cubic BaSnO3(100)/TiO2(100) (P42/mnm) heterostructure by r2SCAN+rVV10 with HSE06 band edges -> valence offset (film less substrate) -1.12 eV, conduction offset (film less substrate) -1.91 eV
tetragonal AgAlSe2(103)/hexagonal K3As(10-10) heterostructure by r2SCAN+rVV10 with HSE06 band edges -> valence offset (film less substrate) -1.27 eV, conduction offset (film less substrate) 0.313 eV
hexagonal WS2(0001)/tetragonal Sr3Ti2O7(001) heterostructure by r2SCAN+rVV10 with HSE06 band edges -> valence offset (film less substrate) -0.310 eV, conduction offset (film less substrate) -2.26 eV
monoclinic Bi2In4S9(101)/monoclinic As2Te3(100) heterostructure by r2SCAN+rVV10 with HSE06 band edges -> valence offset (film less substrate) -0.876 eV, conduction offset (film less substrate) 0.763 eV
Fm-3m HfO2(110) on P3221 SiO2(10-11), fit 3 by r2SCAN+rVV10 with HSE06 band edges -> valence offset (film less substrate) -0.0579 eV, conduction offset (film less substrate) -2.49 eV
Fm-3m Na2S(111) on F-43m GaAs(100), fit 4 by r2SCAN+rVV10 with HSE06 band edges -> valence offset (film less substrate) -1.72 eV, conduction offset (film less substrate) 0.561 eV
F-43m SiC(110) on Pnnm RuP2(010), fit 4 by r2SCAN+rVV10 with HSE06 band edges -> valence offset (film less substrate) -0.166 eV, conduction offset (film less substrate) 1.01 eV
P-3m1 MgAl2C2(0001) on P4mm BaTiO3(100) by r2SCAN+rVV10 with HSE06 band edges -> valence offset (film less substrate) 2.83 eV, conduction offset (film less substrate) 2.07 eV